* HfTiP in P31m, Zr at the Hf position, substituted fraction x = 1/9: v2-sregTM average DOS within approximately ±0.4 eV of the Fermi level 0.817 states/eV per atom
* TiSn₃S₇Se in Pm, 2D slab, 1-layer: TM electron affinity 5.79 eV
* LaNiSiN in P4/nmm, C at the N position, substituted fraction x = 1/8: r2SCAN meta-GGA average DOS within approximately ±0.4 eV of the Fermi level 0.446 states/eV per atom
* (112̄0) Mn₃Co₃Si₂ surface in R3m, d_slab = 7.9 Å: r2SCAN meta-GGA mean nearest-neighbour (NN) spacing 2.375 Å, slab thickness d between the centres of the outermost atoms 6.817 Å, shortest interatomic distance 2.310 Å
* Ga₂TeS in P3̄m1, 2D slab, 4-layer: DFT-LDA valence band maximum below the vacuum level 5.56 eV
* Sc₂AuAg₃ in P4mm, Cd at the Ag position (next to 5 Ag and 5 Sc), substituted fraction x = 1/12: r2SCAN+rVV10 substitutional energy 0.02 eV
* LaAlO₃ in P2₁/m: DSH computed band gap 7.49 eV; vs lab value: LaAlO3 (perovskite): band gap 5.6 eV (d-state bandgap)
* CrB-type SrGe in Cmcm, (001) surface, 14.5 Å film: HSE06 hybrid DFT average DOS within approximately ±0.2 eV of the Fermi level 0.175 states/eV per atom
* (112̄0) Y₂ZnGa₃ surface in P3m1, d_slab = 4.3 Å: r2SCAN meta-GGA average DOS within approximately ±0.2 eV of the Fermi level 0.609 states/eV per atom
* SrZnAsF in P4/nmm, (100) surface, 8.1 Å film: HSE06 hybrid DFT γ_surf 0.70 J/m^2
* ScAgGa in P6₃/mmc: PET-MAD-S 1.6 (machine-learned potential) Voigt–Reuss–Hill shear modulus 46.60 GPa, E_VRH 118.9 GPa, elastic constant C11 188.8 GPa, elastic constant C12 74.05 GPa, elastic constant C13 50.01 GPa, elastic constant C33 108.0 GPa
* Ta3NbCo8 in P-4m2, Zr substituting for Ta (next to 12 Co and 4 Ta), 1 in 6: DFT (PBEsol) substitutional energy -0.16 eV
* MoCuAl₄ in P4/mmm, Fe at the Cu position, substituted fraction x = 1/4: PET-OMat-S (machine-learned potential) substitutional energy 0.62 eV
* TiNiCuZn in F4̄3m, Cd at the Cu position, substituted fraction x = 1/8: r2SCAN meta-GGA substitutional energy 0.97 eV
* La2PdCu3Al4 in P-4m2, Sn substituting for Al (site 1 of 3), 1 in 16: DFT (PBEsol) substitutional energy -0.29 eV
* ScNbPd6 in P4/mmm, neutral Nb-on-Sc antisite, 32-atom cell, from the pure elements: HSE06 hybrid DFT (remark: doubtful: it includes the strain energy of another functional's geometry) formation energy 3.40 eV
* CaMgCu in P2₁/c: optB88-vdW average DOS within approximately ±0.4 eV of the Fermi level 0.568 states/eV per atom
* hexagonal TiB₂, Sr at the Ti position, substituted fraction x = 1/8: r2SCAN meta-GGA substitutional energy 7.17 eV
* In₄AlAsSb₄ in P1, Mg at the In position (site 2 of 4), substituted fraction x = 1/12: HSE06 hybrid DFT (remark: doubtful) substitutional energy 0.38 eV
* Sc₂ZrAl₆ in P6/mmm: PET-MAD-S 1.6 (machine-learned potential) elastic constant C44 77.19 GPa, Voigt-Reuss-Hill Poisson ratio ν_VRH 0.203, speed of sound (longitudinal, polycrystalline) 7.059 km/s, polycrystalline transverse sound velocity 4.310 km/s, θD from elastic constants 540.4 K
* Y₂Cu₂Te in P6̄m2: SevenNet-0 (machine-learned potential) ΔHf -0.75 eV/atom
* SnGe₃SeTe₃ in Cm, Bi at the Ge position (site 3 of 3), substituted fraction x = 1/18: DFT-LDA (remark: doubtful: it includes the strain energy of another functional's geometry) substitutional energy 0.30 eV
* In5N2PAs2 in Imm2, (100) surface, 7.8 Å film: HSE06 hybrid DFT valence band maximum below the vacuum level 5.52 eV
* TiRhAs in Pnma, Sc at the Ti position, substituted fraction x = 1/8: DFT (PBEsol) substitutional energy -0.58 eV
* Co₂AuSe₄ in I4₁/amd, neutral Co vacancy, 28-site supercell: HSE06 hybrid DFT average DOS within approximately ±0.4 eV of the Fermi level 0.350 states/eV per atom
* Sc₂RhIn₈ in P4/mmm: SCAN+rVV10 average DOS within approximately ±0.4 eV of the Fermi level 0.362 states/eV per atom
* KTaS₅ in P2₁/c, neutral K vacancy (9-fold site), 56-atom supercell, elemental reference states: r2SCAN+SOC (remark: doubtful: it includes the strain energy of another functional's geometry) formation energy 3.81 eV
* TaRuPt4 in F-43m: DFT (PBEsol) cell volume per atom 15.8 Å³/atom
* In₁₂SnBi₃ in P4/mmm: r2SCAN meta-GGA (remark: doubtful: it relaxed to a cell whose proportions differ from the given one's by over 8%) average DOS within approximately ±0.4 eV of the Fermi level 0.411 states/eV per atom
* BaCdS₂ in Pnma, neutral Ba vacancy, 32-site supercell: r2SCAN meta-GGA (remark: doubtful) net μ_spin per cell 1.998 μ_B
* HfZr₄C₅ in C2/m, Ta at the Zr position (site 1 of 2), substituted fraction x = 1/12: HSE06 hybrid DFT substitutional energy 0.05 eV
* MoWFe₆Si₄ in I4/mmm: SevenNet-l3i5 (machine-learned potential) polycrystalline transverse sound velocity 2.955 km/s, θD from elastic constants 434.3 K